DFT results

PET-OMAD-S+D3(BJ) (machine-learned potential) predicts that Sb2S2Te (R-3m) (+0.75% biaxial strain in the (0001) plane) has an energy relative to the unstrained cell of 0.660 meV/atom and a mean in-plane stress, positive in tension of 0.540 GPa.